At the BLYP level, Lu3O4Br (P4/mmm) shows a volume of 17.6 Å3/atom.